V_O–F complex near the o-Hf0.5Zr0.5O2(100)/a-SiO2 interface, 1.8 Å deep in the o-phase Hf0.5Zr0.5O2, relative to interface 1; HISS (remark: one site in one model; shallow levels aren't counted); q_stable at EF = E_VBM of orthorhombic Hf0.5Zr0.5O2 1 e; q_stable at EF = E_CBM of orthorhombic Hf0.5Zr0.5O2 0.00 e
an O vacancy with added 2 F near the interface of orthorhombic Hf0.5Zr0.5O2(100) on amorphous Al2O3, 0.0 Å into the amorphous Al2O3 from interface 1; TASK (remark: one site in one model; shallow levels aren't counted; includes a wider rearrangement of the stack); q_stable at EF = E_VBM of orthorhombic Hf0.5Zr0.5O2 2 e; q_stable at EF = E_CBM of orthorhombic Hf0.5Zr0.5O2 -2 e